Compound & Space group & System & Method & Result \\
\hline
NaNbN2 & R-3m & (10-17) surface & r²SCAN & surface formation energy 0.92 J/m^2 \\
ZrMg$_{3}$Ca$_{6}$Li$_{2}$S$_{12}$ & #12 & (10$\bar{2}$) face & r2SCAN+rVV10 & surface formation energy 0.59 J/m^2 \\
Nb$_{5}$Bi$_{3}$Pb$_{6}$Se$_{19}$ & #38 & - & r2SCAN+rVV10 & volumetric mass density 7.69 g/cm3; ΔE vs. competing phases -4 meV per atom; cohesive energy of the solid 4.15 eV atom⁻¹; total density of states (TDOS) at E$_{F}$ 0.26 per eV per atom \\
Hf$_{6}$Ge$_{7}$Se$_{7}$ & #139 & - & r2SCAN+rVV10 & area-averaged γ of the equilibrium crystal shape (ECS) 0.71 J/m^2; fractional area of the dominant set of symmetry-equivalent faces on the Wulff polyhedron 56 %; flatness of the minimum-surface-energy crystal shape 2.97; degree of elongation of the equilibrium particle shape 1; particle sphericity from the Wulff construction 0.76; formation energy of a 5 nm nanoparticle -0.827 eV atom⁻¹ \\
SnBeF$_{4}$ & #146 & - & r2SCAN+rVV10 & volumetric mass density 3.90 g/cm3; ΔE vs. competing phases 39 meV per atom; cohesive energy of the solid 4.76 eV atom⁻¹ \\
CrAgBa$_{3}$N$_{3}$ & #176 & - & r²SCAN & volumetric mass density 5.41 g/cm3; ΔE vs. competing phases 66 meV per atom; cohesive energy of the solid 4.15 eV atom⁻¹; total density of states (TDOS) at E$_{F}$ 0.31 per eV per atom \\
Sr$_{2}$BaCsGe$_{4}$ & #59 & - & r²SCAN & shear modulus 19 GPa; Young's modulus 46 GPa \\
Sc$_{2}$BiSbO$_{8}$ & #44 & - & r2SCAN+rVV10 & shear modulus 83 GPa; Young's modulus 216 GPa \\
GaScB & #164 & - & r²SCAN & magnetic moment per atom 0.00 μ_B/atom \\
InSc$_{3}$Cu$_{4}$Ba$_{6}$O$_{10}$Se$_{4}$ & #38 & - & HSE06 & calculated bandgap 2.65 eV \\
Hg$_{7}$Mg$_{2}$Se$_{2}$S$_{7}$ & #44 & - & r2SCAN+rVV10 & shear modulus 14 GPa; Young's modulus 39 GPa \\
Bi$_{3}$Sn$_{3}$W$_{23}$ & #99 & - & r2SCAN+rVV10 & enthalpy of formation 0.06 eV atom⁻¹ \\
Mg2TlSn2As5 & P-4 & - & r2SCAN+rVV10 & B$_{0}$ 53 GPa \\
Ag$_{2}$Te & #19 & - & HSE06 & calculated direct gap E$_{g}$^dir 0.52 eV \\
Re$_{2}$Mo$_{3}$W$_{3}$Zr$_{4}$ & #187 & (11$\bar{2}$1) face & r²SCAN & surface formation energy 3.03 J/m^2 \\
ZrTi2N3 & P-3m1 & interstitial H & r²SCAN & H–host binding energy for a single guest atom -1.77 eV; ΔV$_{rel}$(H_i) 2.8 Å³; ΔM$_{tot}$ of the cell on adding one H atom 0.00 μ_B \\